cubic ZrPtZnIn in F-43m, cubic by DFT (PBEsol) → theoretical energy gap 0.0 eV
orthorhombic CdZn₄Se₄Te in Imm2, orthorhombic, external pressure of 1.5 GPa by HSE06 hybrid DFT → theoretical energy gap 1.6 eV
tetragonal LuCoIn₅ in P4/mmm, tetragonal by r2SCAN meta-GGA → ρph(300 K) in the ab plane 12.11 μΩ·cm, e-ph resistivity at 300 K (I ∥ c) 21.64 μΩ·cm, electron-phonon coupling strength λ 0.236, electron mean free path at 300 K 13.42 nm
tetragonal TaNi₂Ag in P4/mmm, tetragonal by HSE06 hybrid DFT → mean atomic volume 14 Å³/atom